Calculated properties

With GGA-PBEsol, we obtain for a Cu-on-Ag substitution in Pd2Au5Ag in Pbam (on 1 of 4 sublattice sites) a substitutional energy of 0.09 eV. Calculations on a Mn-on-Cu substitution in Ru3CuAl6 in C2 (on 1 of 4 sublattice sites) with GGA-PBEsol yield a substitutional energy of -0.29 eV. With r2SCAN+rVV10, we obtain for a Cd-on-Ga substitution in Na5GaGe2 in P21/m (on 1 of 4 sublattice sites) (remark: doubtful: it includes the strain energy of another functional's geometry) a substitutional energy of 0.88 eV. With MACE-MPA-0 (machine-learned potential), we obtain for a Ti-on-Zr substitution in HfZr2B6 in P6/mmm (on 1 of 12 sublattice sites) a substitutional energy of 0.16 eV. Calculations on a Cu-on-Ru substitution (4-fold site) in Y3Ru3Ga8 in C2/m (on 1 of 6 sublattice sites) with r2SCAN+rVV10 yield a substitutional energy of 0.18 eV. With OFR2, we obtain for substitutional Pb in lonsdaleite Ge (on 1 of 48 sublattice sites) (remark: doubtful: it includes the strain energy of another functional's geometry) a substitutional energy of 0.88 eV. Calculations on a Si-on-Al substitution in MgInAlSe4 in I-4 (on 1 of 8 sublattice sites) with GGA-PBEsol yield a substitutional energy of 2.27 eV. With PET-OMat-S (machine-learned potential), we obtain for a Ga-on-Ge substitution in GeO2 in Pnma (on 1 of 8 sublattice sites) a substitutional energy of 1.39 eV. With TM, we obtain for a Si-on-Al substitution (10-fold site) in ScV4Al8 in I4/mmm (on 1 of 16 sublattice sites) (remark: doubtful: it includes the strain energy of another functional's geometry) a substitutional energy of -0.69 eV. With r²SCAN, we obtain for a Mo-on-Rh substitution in La2IrRhP2O2 in P-4m2 (on 1 of 4 sublattice sites) a substitutional energy of -0.59 eV. With r2SCAN+D3(BJ), we obtain for a Br-on-S substitution in 1T-TiS2 (on 1 of 18 sublattice sites) a substitutional energy of -0.31 eV. Calculations on Sn substituting for Bi (site 2 of 2) in Ag2Bi2O2SSe in P4mm (1 in 8) with SevenNet-l3i5+D3(BJ) (machine-learned potential) yield a substitutional energy of 0.01 eV.